DFT results

At the r2SCAN level, Hf12In3Al (No. 123) shows a calculated SOC-corrected band gap of 0.00 eV. According to r2SCAN, ZrPd4Au7 (No. 2) has a calculated SOC-corrected band gap of 0.00 eV. According to r2SCAN, La2Ir4AlSi3 (No. 115) has a calculated SOC-corrected band gap of 0.00 eV. At the r2SCAN level, CoSnSb (No. 31) shows a calculated SOC-corrected band gap of 0.00 eV. At the r2SCAN+U+rVV10 level, Rb4NiSbCl12 (No. 65) shows a calculated SOC-corrected band gap of 0.28 eV. At the HSE06 level, In4SnTe5 (No. 139) shows a calculated SOC-corrected band gap of 0.00 eV. At the HSE06 level, La2RuOsP2O2 (No. 115) shows a calculated SOC-corrected band gap of 0.00 eV. At the HSE06 level, LaY2ScBi4 (No. 10) shows a calculated SOC-corrected band gap of 0.00 eV.